Computed values

DFT (r2SCAN) run on La₂Ni₃AuSi₄ [P-4m2], 197Au Mössbauer spectrum finished: quadrupolar splitting for Au = -0.82 mm/s, electric field gradient (EFG) Vzz at gold nuclei = -7.70 ×10²¹ V/m², quadrupole asymmetry parameter for gold = 0.00
hybrid DFT (HSE06) run on CuAu-type In₀.₅Ga₀.₅As, vacant In site finished: (+3/+1) CTL above the VBM = 0.21 eV, (+3/+1) CTL below the CBM = 0.49 eV
DFT (r2SCAN) run on PdIrTeO6 [P-31c], neutral Ir vacancy, Ir-rich (remark: ends as Pd on Ir's site beside a vacancy of Pd) finished: ΔM_net = -3 Bohr magnetons
r²SCAN+U shifted to the HSE06 gap run on Sr₄FeRh₂O₉ [P321] finished: α at 589 nm (direct transitions only) = 19 per μm
r²SCAN+SOC run on LaNiPt [P-6m2] finished: MCA constant = -2.40 MJ/m³, anisotropy energy E_ani = -0.95 meV per magnetic atom
HSE06+SOC run on hexagonal antiperovskite Ba₃BiN finished: intrinsic σ/τ along the a axis at 600 K = 0.00031 ×10¹⁸ per Ω m s, intrinsic σ/τ along the a axis at 900 K = 0.015 ×10¹⁸ per Ω m s, intrinsic σ/τ along c at 600 K = 0.00015 ×10¹⁸ per Ω m s, intrinsic σ/τ along c at 900 K = 0.0075 ×10¹⁸ per Ω m s
DFT (r2SCAN) run on magnesium dimolybdate [P2₁/c], at a temperature of 300 K finished: 50% thermal conductivity accumulation frequency at 100 nm grain size = 56 cm-1, 90% thermal conductivity accumulation frequency at 100 nm grain size = 293 cm-1
DFT (r2SCAN) run on Al₀.₇Ta₀.₃O₁.₅₄N₀.₁₇/GaN interface (remark: a learned potential made the glass) finished: mass density of the insulator = 4.768 g/cm³, optical dielectric constant of the insulator = 3.264
DFT (r2SCAN) run on ordered LaIr₂Sb₁.₅As₀.₅ [P-4m2] (remark: metallic, and in good metals electrons carry most of the heat) finished: longitudinal speed of sound = 4.23 km/s, shear wave velocity = 2.01 km/s, Debye velocity = 2.26 km/s, characteristic Debye temperature Θ = 244 K, κ_min = 0.60 W/m·K
DFT (r2SCAN) run on Sr₂RuIrO₆ [R-3], 193Ir Mössbauer spectrum finished: quadrupolar splitting for Ir = 0.08 mm/s, electric field gradient (EFG) Vzz at iridium nuclei = 0.54 ×10²¹ V/m², quadrupole asymmetry parameter for iridium = 0.00
DFT (r2SCAN) run on ZnSn(SO₄)₃ [R3c] finished: band-gap shift per unit pressure = 256 meV/GPa
r²SCAN+U run on LuCrO4 [I4122] finished: 1D u_rms(Lu) at 0 K = 0.030 angstrom, 1D u_rms(Cr) at 0 K = 0.036 angstrom, 1D u_rms(O) at 0 K = 0.060 angstrom